Crystal & Space group & Case & Method & Unit-cell parameter a [Å] & Unit cell dimension b [Å] & Lattice constant c [Å] & ρ_calc [g/cc] & Average distance from each atom to its closest neighbor [Å] & Minimum first-shell distance around O [Å] & experiment \\
\hline
Nb2O5 & Pmma & -2% biaxial strain in the (001) plane & DFT-r2SCAN & 7.218 & 3.761 & 6.261 & 5.193 & 1.909 & 1.881 & unstrained Nb2O5 (phase not stated): density 4.55 g/cm³ \\